Pd3Mn (P6_3/mmc) by r2SCAN+rVV10 → average DOS within approximately ±0.4 eV of the Fermi level 0.728 states/eV per atom, spin polarization near the Fermi level -23.86 %, maximum local spin moment 4.282 μ_B [experimental value: Pd3Mn (tetragonal, I4/mmm): ordered moment 4.1 μB (for Mn, 77 K)]
CsNaMgO2 (C2/c), (001) surface, 9.7 Å film by HSE06 → γ_surf 0.63 J m⁻²
CuAg2 (P3m1), Cd substitutional on Ag (site 3 of 6), 1 of 24 replaced by r2SCAN+SOC → substitutional energy -0.19 eV
ZnPt4Ir2La2 (C2/m) by PET-OMAD-S (machine-learned potential) → ΔH_f -0.59 eV atom⁻¹
ZnCaTeO5 (C2/c) by HSE06 → computed E_g (direct) 3.866 eV
AgTiF6 (P-1), neutral Ag self-interstitial, cell size N_atoms = 32 by LDA → net spin magnetic moment per cell 1.076 μ_B, maximum local spin moment 0.510 μ_B
VTi2C2 (C2/m), (001) face, slab thickness = 16.6 Å by r²SCAN → average DOS within approximately ±0.2 eV of the Fermi level 0.620 states/eV per atom
Ir6TaZr (P4/mmm), neutral vacant Ta site, vs. pure elements, 32 atoms/cell by MACE-MPA-0 (machine-learned potential) → E_form 5.16 eV
MoTa2 (P4/nmm) by r2SCAN-L (remark: doubtful: it includes the strain energy of another functional's geometry) → ΔH_f -0.08 eV atom⁻¹
Al3IrHf2 (P6_3/mmc) by PBEsol → bulk elastic modulus 162 GPa
Ba4ZnIn2 (I4/mmm), Ga substituting for In, 1 in 8 by r²SCAN → average DOS within approximately ±0.4 eV of the Fermi level 0.882 states/eV per atom
PtCeBa2O6 (Fm-3m), K substitutional on Ba, 1 of 6 replaced by r²SCAN → lattice constant a 8.417 angstrom, average distance from the impurity site to the 12 nearest atoms 3.010 angstrom, volume change per atom -0.726 %
ordered TaW2.5Mo0.5 (Pbam) by r²SCAN → lattice constant a 6.387 angstrom, b-axis length 12.77 angstrom, unit-cell edge length c 3.193 angstrom
ZrHfK2O6 (Cm) by PBEsol → electron effective mass 1.08 m₀
ordered Sn0.25Ge0.75 (Imm2), (110) face, 11.9 Å slab, dangling bonds saturated with H by r²SCAN → ionization energy 4.53 eV
Hf4ZrS5Se5 (P3m1) by HSE06+D3(BJ) → computed largest spacing between adjacent energy levels near the Fermi level 0.958 eV, computed HOMO-LUMO energy gap ΔE_HL 0.958 eV
BiMgRb (P4/nmm), (100) face, slab thickness = 9.9 Å by revTPSS → ionization energy 3.20 eV
In2Hg2Sr (I4/mmm) by SOGGA11 → average DOS within approximately ±0.4 eV of the Fermi level 0.383 states/eV per atom
GaZnNb (P4/nmm), (100) face, slab thickness = 5.5 Å by r²SCAN → γ_surf 2.03 J m⁻²
Ni6TiGe (P4/mmm), neutral vacant Ni site (next to 4 Ge and 8 Ni), cell size N_atoms = 32 by LDA → average DOS within approximately ±0.4 eV of the Fermi level 0.571 states/eV per atom
AlSeAt (C2/m), neutral At vacancy, 36-atom cell by rVV10 → computed largest spacing between adjacent energy levels near the Fermi level 0.599 eV, computed HOMO-LUMO energy gap ΔE_HL 0.599 eV
indium monosulfide (Pnnm), Ca substitutional on In, 1 of 16 replaced by SOGGA11 → computed HOMO-LUMO energy gap ΔE_HL 0.246 eV
In3ZnSr4 (P4/mmm), (110) face, slab thickness = 8.3 Å by r²SCAN → work function 3.09 eV
SnTe2 (P-3m1), (10-11) surface, 9.3 Å film by optPBE-vdW → γ_surf 0.44 J m⁻²